DFT results

We ran r²SCAN on HSE06 geometries on Ge on Al's site in wurtzite AlN (space group P63mc) (charge 0, spin 1/2, about Cs symmetry, nucleus: Al with 4 N at 1.86 to 1.90 Å, 3.17 Å from the atom with the most spin, mean of 2 alike) (remark: this charge is never the stable one) and found that its ²⁷Al nuclear quadrupole coupling constant (NQCC) is 2.01 MHz and its spin-up minus spin-down electron count in the atom's Voronoi cell is 0.009 electrons.
We ran HISS on a substitutional mercury impurity at the hafnium site in monoclinic HfO2 (space group P21/c, no. 14) (net magnetization 0 μB (q = +2), 1 μB (q = +1)) (remark: this method missed its lab check) and found that its (+2/+1) defect level above the top of the valence band is 1.33 eV and its (+2/+1) defect level below the bottom of the conduction band is 5.25 eV.